## orthorhombic Ag(AsF6)F(001) surface in Pnma, top layer 2 F, then F, As (out of AsF2), F, 2 F (out of AsF2) and F, from the bulk band edges
DFT-r2SCAN results
remark: The electron affinity lies outside the usual range, so it may be wrong
ionization potential: 10.7 eV